DFT results

Formula  Space group  System  Theory  Remark  Formation energy from the elements [eV atom⁻¹]
InIr2B  Cmcm, orthorhombic  -  DFT-r2SCAN  -  -0.23
ordered Sc4CNSe1.5S0.5  C2/m, monoclinic  -  PET-OMAD-S (machine-learned potential)  -  -1.60
Mn2Fe5Pd  Imm2  -  SevenNet-0 (machine-learned potential)  not the ground state  -0.02
PbHgSe2  P-4m2, tetragonal  -  DFT-r2SCAN  -  -0.31
ordered ZrBr2.5Cl0.5  Amm2, orthorhombic  -  SevenNet-l3i5 (machine-learned potential)  doubtful: it includes the strain energy of another functional's geometry  -1.52
Ir3MoTi2Hf2  I-4m2, tetragonal  -  DFT-r2SCAN  -  -0.87
W2TiSe4Te2  P3m1, trigonal  -  DFT-HSE06  doubtful: it includes the strain energy of another functional's geometry  -0.57
NbBa3O5  Immm, orthorhombic  -  DFT-PBEsol  -  -2.76
Cr2Nb2VN5  Imm2, orthorhombic  -  DFT-HSE06  doubtful: it includes the strain energy of another functional's geometry  -0.93
K3SeO4F  I4/mcm  -  vdW-DF2  doubtful: it includes the strain energy of another functional's geometry  -1.85
TlSbF8  Amm2, orthorhombic  -  DFT (LDA)  doubtful: it relaxed to a cell whose proportions differ from the given one's by over 8%  -2.24
Ag3VSSe3  R3m  -  DFT-r2SCAN  -  -0.42
CrNb3Hf2N6  P3m1, trigonal  -  DFT (LDA)  doubtful: it includes the strain energy of another functional's geometry  -1.48
Hg3MnSe4  P-43m, cubic  -  N12  -  -0.15
PdNi5Si3  Amm2, orthorhombic  -  DFT-HSE06  doubtful: it includes the strain energy of another functional's geometry  -0.58
Al7N2P2Sb3  R3m  -  DFT-PBEsol  -  -0.19
TiRuIr2  P4/mmm  -  DFT-r2SCAN  -  -0.62
ordered CuAl0.5Ga0.5Te2  Pc, monoclinic  -  AM05  doubtful: it includes the strain energy of another functional's geometry  -0.19
Cu3Fe3C2  R32, rhombohedral  -  PET-OMat-S (machine-learned potential)  -  0.30
Bi2Fe2Ra  I4/mmm, tetragonal  -  DFT-PBEsol  -  0.05
InPd2AgAu  R3m, rhombohedral  -  WC  doubtful: it includes the strain energy of another functional's geometry  -0.07
Mn2GeI6  P-31m  -  r2SCAN+rVV10  -  -0.92
PtRh2Sc3  P4/mmm, tetragonal  -  PET-OMAD-S (machine-learned potential)  -  -1.07
CaRuPb2O6  R-3  R-3 order with 50% unlike pairs  DFT-r2SCAN  -  -1.54
ordered Mg0.5Hg0.25Zn0.25S  I-42m, tetragonal  -  DFT-r2SCAN  -  -1.12
In2Fe3B2  Cmmm, orthorhombic  in the ferromagnetic phase  DFT-PBEsol  -  -0.05
ordered Hf0.75Ti0.25P  P-6m2, hexagonal  -  BEEF-vdW  doubtful: it includes the strain energy of another functional's geometry  -1.24
BaVSbO6  P312  -  DFT-r2SCAN  -  -2.43
GaLuO3  P2/m  -  DFT-PBEsol  -  -2.46
ordered Ba0.5Sr0.5Bi2O4  Cm, monoclinic  -  MACE-MPA-0+D3(BJ) (machine-learned potential)  -  -1.91
ZnHg2SnTe4  P-4m2, tetragonal  -  DFT-HSE06  -  -0.25
BiCu3Te4  C2/m, monoclinic  -  DFT-PBEsol  -  0.01